DFT results

[LAK] gallium monoxide [Imm2, No. 44], +0.5% uniaxial deformation along [010]: volume = 15.9 Å³/atom
[GGA-PBEsol] GaNiPtLa [R3m, No. 160]: elastic Debye temperature = 228.4 K
[r²SCAN] A15 AuV3, -0.8% equibiaxial strain in (110): density of states within about 0.2 eV of the Fermi level = 1.614 states/eV per atom, energy relative to the unstrained cell = 1.691 meV/atom, mean in-plane stress, positive in tension = -2.449 GPa
[r2SCAN+D3(BJ)-ATM] Sc2SiSe [R-3m, No. 166]: formation energy = -1.36 eV/atom
[vdW-DF3-opt1] Al2Pt2Ir [P-3m1, No. 164] (remark: without LO-TO splitting): highest zone-center phonon = 357 cm-1
[optPBE-vdW] Si5Sn [P3m1]: shear modulus (Hill average) = 50.13 GPa, Young's modulus (Hill average) = 122.1 GPa, elastic constant C11 = 143.1 GPa, elastic constant C12 = 38.68 GPa, elastic constant C13 = 31.50 GPa
[MACE-MPA-0 (machine-learned potential)] Ir4Cu3Ge2 [P-3m1, No. 164]: elastic constant C44 = 56.82 GPa, Poisson's ratio (Hill average) = 0.388, longitudinal speed of sound in a polycrystal = 4.587 km/s, transverse speed of sound in a polycrystal = 1.962 km/s, elastic Debye temperature = 277.0 K
[GW (G₀W₀@PBEsol)] ordered SrZn1.5Cd0.5O3 [C2, No. 5]: theoretical smallest direct gap = 2.098 eV